Calculated properties

crystal  case  theory  remark  log10 of the probability of reaction per impinging gas molecule at 300 °C, provided the layer does not block it
dissociation of adsorbed H$_{2}$O into adsorbed OH and H on Br-precovered Mo(110) (6.2 Br atoms per nm²)  simulation cell of 1.12 nm² in the surface plane  harmonic transition-state theory on optB88-vdW//rev-vdW-DF2  the same calculation in rev-vdW-DF2 missed its lab check on clean surfaces' barriers; any barrier to entering the layer is left out  -1.4
reaction RhCp(CO)2* → RhCp(CO)* + CO* on Rh(111) precovered with 1.3 (Cp) per nm²  simulation cell of 1.57 nm² in the surface plane  harmonic transition-state theory on RPBE//rev-vdW-DF2  may be too fast, as any rise to the separated fragments isn't counted  0.0
splitting of surface-bound N$_{2}$H$_{4}$ into surface-bound NH$_{2}$NH and H on the ruthenium (0001) surface already carrying 1.9 cyclopentadienyl ligands per square nanometer  simulation cell of 1.59 nm² in the surface plane  harmonic transition-state theory on r2SCAN+rVV10//rev-vdW-DF2  the same calculation in rev-vdW-DF2 missed its lab check on clean surfaces' barriers; any barrier to entering the layer is left out  0.0
reaction Ir(EtCp)(chd)* → Ir(cyclo[CH2CHCHCHCHCH])(EtCp)* + H* on Ir(111) precovered with 7.4 O per nm²  1.61 nm² cell, chd: 1,3-cyclohexadiene  harmonic transition-state theory on optB88-vdW//rev-vdW-DF2  the same calculation in rev-vdW-DF2 missed its lab check on clean surfaces' barriers; any barrier to entering the layer is left out; may be too fast, as any rise to the separated fragments isn't counted  0.0
reaction Cu(acac)2* → Cu(CH3C(O)CHC(CH2)O)(acac)* + H* on Al-terminated θ-CuAl2(001) precovered with 3.8 CH3 per nm²  1.83 nm² cell, acac: acetylacetonate  harmonic transition-state theory on RPBE//rev-vdW-DF2  the surface itself rearranges; the search may have missed a lower arrangement of the layer; may be too fast, as any rise to the separated fragments isn't counted  -7.6